Computed values

When rhombohedral Y3ScP4 (space group #166) is calculated with r2SCANh, the E_f is -1.84 eV/atom.
When triclinic CuPI5 (space group #1) is calculated with r2SCAN+rVV10, the D_calc is 4.77 g/cc, the energy above the lowest-energy combination of other phases is 39 meV per atom, the cohesive energy (E_coh) is 2.21 eV/atom and the DOS(E_F) is 0.64 per eV per atom.
We ran r2SCAN on CsCuFe2Se4 (space group Ccc2) and found that its magnetic moment per atom is 0.00 μB/atom.
When the (20-1) surface of Ba2Tc3O8 (space group Cmmm) is calculated with r2SCAN, the specific surface energy is 1.15 J m⁻².
When trigonal scandium(III) fluoride (ScF3) (space group #152) is calculated with DD-r2SCANH, the DD-r2SCANH minimum direct gap minus fundamental gap is 0.00 eV.
We ran r2SCAN on tetragonal Li4MgZnO4 (space group #121) and found that its calculated band gap is 4.02 eV.
We ran HSE06+D3 on rhombohedral PtIn2Te5 (space group #166) and found that its magnetic moment per atom is 0.00 μB/atom.
We ran r2SCAN+rVV10 on tetragonal Co3Ga2 (space group #123) (remark: the magnetic order is undecided) and found that its magnetic moment per atom is 0.48 μB/atom.
We ran r2SCAN+rVV10 on monoclinic Zr2SnO6 (space group #14) and found that its V/N is 11.8 Å3/atom.
We ran r2SCAN on orthorhombic Co2NbSi (space group #62) and found that its largest local moment is 0.72 Bohr magnetons, its spontaneous magnetization is 0.00 T, its absolute value of the spin polarization at E_F is 0.00 % and its energetic preference for ferromagnetism over the lowest-lying alternative ordering is -6 meV per magnetic atom.
When monoclinic Ru4B (space group #8) is calculated with r2SCAN, the calculated band gap is 0.00 eV.
We ran r2SCAN, Reuss's bound at 300 K on cubic HoIr2 (space group #227) and found that its B_R (300 K, r2SCAN) is 212.4 GPa.
When monoclinic AgNi4O5 (space group #12) is calculated with r2SCAN+U, the V/N is 9.8 Å3/atom.
When trigonal tantalum dioxide fluoride (TaO2F) (space group #152) is calculated with the RPA on formation and cohesion (on r2SCAN's orbitals), the formation energy in the random phase approximation is -3.14 eV/atom and the RPA cohesive energy is 6.56 eV/atom.
We ran r2SCAN on a (10-13)-oriented hexagonal Be19N12S surface (space group #194) (remark: may be polar) and found that its specific surface energy is 1.96 J m⁻².
When Rb3SeS2 (space group P321) is calculated with HSE06, the calculated band gap is 2.28 eV.
We ran r2SCAN+DMFT at 600 K on rhombohedral Ba6Tc5O18 (space group #166) (double counting: following, bands: r2scan, kelvin: 600) and found that its magnetic-ion character at the poorer band edge in DMFT, set to 0 if gapless or if a wide band determines the gap is 0.00 %.
We ran r2SCAN+rVV10 on V2SiSe5 (space group P-1) and found that its E_f is -0.78 eV/atom.
We ran r2SCAN+U on monoclinic TiGeO2 (space group #10) and found that its V/N is 15.6 Å3/atom.
When triclinic YNbO3 (space group #2) is calculated with r2SCAN, the E_f is -3.06 eV/atom.
We ran r2SCAN+U on Cu3WO6 (space group R-3) and found that its B_0 is 174 GPa.
When Ru3AlSb4 (space group Pmn21) is calculated with r2SCAN+rVV10, the V/N is 19.3 Å3/atom.
We ran r2SCAN+U, by a search for non-collinear orders on hexagonal Cu5MnSc6O13 (space group #187) and found that its net magnetisation with non-collinear spins allowed is 0.00 μB per formula unit.
When the (013) surface of VO(AsO4) (space group Pnma) is calculated with r2SCAN, the specific surface energy is 0.61 J m⁻².
When cubic CsRa4B3N6 (space group #229) is calculated with HSE06, the calculated band gap is 2.36 eV.
When WAl2As4 (space group P63/mmc) is calculated with r2SCAN+rVV10, the V/N is 21.3 Å3/atom.
We ran r2SCAN+rVV10 on monoclinic ZnGe2P2 (space group #5) and found that its E_f is -0.21 eV/atom.
When rhombohedral bismuth chromite (BiCrO3) (space group #161) is calculated with r2SCAN, the E_f is -1.84 eV/atom.
When a (010)-oriented monoclinic GdRuO4 surface (space group #7) is calculated with r2SCAN, the electron work function is 5.26 eV.
We ran r2SCAN on orthorhombic Cu2RhTiO6 (space group #66) and found that its E_f is -1.52 eV/atom.
When a (011)-oriented orthorhombic InVMoF6 surface (space group #46) is calculated with r2SCAN, the specific surface energy is 0.57 J m⁻².
When tetragonal MgAu (space group #131) is calculated with r2SCAN, the D_calc is 10.53 g/cc, the energy above the lowest-energy combination of other phases is 70 meV per atom, the cohesive energy (E_coh) is 3.11 eV/atom and the DOS(E_F) is 0.20 per eV per atom.